Q: What does r²SCAN give for the (100) surface of D022 VAl3 (9.4 Å thin film)?
A: The density of states within about 0.2 eV of the Fermi level is 0.557 states/eV per atom.

Q: What does GGA-PBEsol give for the (001) surface of S-MgCuAl2 (10.6 Å thin film)?
A: The density of states within about 0.2 eV of the Fermi level is 0.420 states/eV per atom.

Task: estimate the GGA-PBE result for the (110) surface of HfZrN2 (P4/mmm) (9.0 Å film).
Answer: density of states within about 0.2 eV of the Fermi level 0.381 states/eV per atom

Q: What does GGA-PBEsol give for the (001) surface of B33 ZrPt (6.4 Å thin film)?
A: The density of states within about 0.2 eV of the Fermi level is 0.908 states/eV per atom.